Calculated properties

Within r2SCAN with HSE06 band edges, F on O's site in corundum-type Mg4Ta2O9 (P-3c1) (site 6f at 0.29 0 0.25) is found to have a zero phonon line (hole capture at charge 0) of 4.80 eV, a relaxation energy (hole capture at charge 0) of 1.31 eV, a mean phonon energy (hole capture at charge 0) of 69 meV, a lower bound on the Huang Rhys factor (hole capture at charge 0) of 19.0, a classical barrier to nonradiative capture (hole capture at charge 0) of 2.33 eV and an emission peak if radiative (hole capture at charge 0) of 3.49 eV.